DFT results

Formula  Space group  Functional  R(450 nm) [%]  R(550 nm) [%]  R(633 nm) [%]  R(650 nm) [%]
Ni9LaGe2  I41/amd, No. 141  r2SCAN  58  65  67  67
RhSc3N  Cmcm, No. 63  r2SCAN  40  36  45  47
β-Ga2Au7  -  r2SCAN  63  69  72  73
Au4PdSc  C2/m, No. 12  r2SCAN  52  51  52  53
Ga2Rh5Y3  P4/mbm, No. 127  r2SCAN  38  55  59  59
Zn2Rh7Ca3  R-3m, No. 166  r2SCAN  64  65  70  70
W13Ta3  Amm2, No. 38  r2SCAN  52  54  58  58
CuRhZrHf  F-43m, No. 216  r2SCAN  26  49  53  55
InZn2Sr3  Cmmm, No. 65  r2SCAN  63  61  61  61
GaNi7Si2  I4/mmm, No. 139  r2SCAN  50  60  64  65
Ni2BaSi2  P4/nmm, No. 129  r2SCAN  41  49  52  52
ThTiSi3  P63/mmc  r2SCAN  53  54  54  54
GaZnY2  P4/mmm, No. 123  r2SCAN  55  55  58  59
Ca2Pt4Zn3Al  P-4m2  r2SCAN  57  66  68  67
EuMg2  P63/mmc  r2SCAN  56  60  71  71
AlZn3Pt2Li2  P-4m2, No. 115  r2SCAN  56  84  87  87